nitrogen-vacancy–chlorine complex near the interface of SiO2-capped polar GaN, d = 1.3 Å into GaN, interface 1: Ga-polar GaN(0001)/SiO2
functional: HISS
remark: one site in one model; the same calculation in HSE06 missed its lab check
ε(+2/+1) − E_VBM, GaN: 2.67 eV
ε(+1/0) − E_VBM, GaN: 3.04 eV

V_O defect in the interface region of HfO2 on GaN(0001), Ga-face (0001) GaN/a-HfO2 interface 1, 0.8 Å into the HfO2
functional: HISS
remark: one site in one model; one charge is only metastable; the glass itself may hold the carrier; the same calculation in HSE06 missed its lab check
ε(-1/-2) − E_VBM, GaN: 4.80 eV